DFT results

[ωB97M-V//ωB97X-D3(BJ)] gaseous HfH3Cl, name: chlorotrihydridohafnium: energy change on relaxation and rearrangement of the cation after vertical ionization = -2.17 eV, ΔE for anion relaxation from the neutral equilibrium structure = -0.16 eV
[ωB97M-V//ωB97X-D3(BJ)] gaseous Hf(OH)3, name: trihydroxohafnium: E(cation//cation) − E(cation//neutral) = -0.25 eV, ΔE for anion relaxation from the neutral equilibrium structure = -0.15 eV
[ωB97M-V//ωB97X-D3(BJ)] gaseous S(NH2)2, name: diamidosulfur: E(cation//cation) − E(cation//neutral) = -1.07 eV
[ωB97M-V//ωB97X-D3(BJ)] gaseous SiHEt2, name: diethylhydridosilicon: E(cation//cation) − E(cation//neutral) = -1.00 eV, ΔE for anion relaxation from the neutral equilibrium structure = -0.54 eV
[ωB97M-V//ωB97X-D3(BJ)] gaseous POCl3, name: phosphoryl chloride: E(cation//cation) − E(cation//neutral) = -0.73 eV
[ωB97M-V//ωB97X-D3(BJ)] gaseous Te(OMe)2, name: dimethoxotellurium: E(cation//cation) − E(cation//neutral) = -0.30 eV
[ωB97M-V//ωB97X-D3(BJ)] gaseous InMe(NMe2), name: (dimethylamido)(methyl)indium: E(cation//cation) − E(cation//neutral) = -1.21 eV, ΔE for anion relaxation from the neutral equilibrium structure = -0.39 eV
[ωB97M-V//ωB97X-D3(BJ)] gaseous IrO2Br, name: bromodioxoiridium: E(cation//cation) − E(cation//neutral) = -0.14 eV, ΔE for anion relaxation from the neutral equilibrium structure = -0.39 eV